Simulation summary

According to rev-vdW-DF2, cyclo[CH2CH2CHCHCH] adsorbed on Sc/Si-terminated ScSi(010) (axes c < a < b) has a shortest interfacial C–Sc bond, adsorbate C to surface Sc of 2.44 Å and a largest C-C bond length inside the adsorbate of 1.57 Å.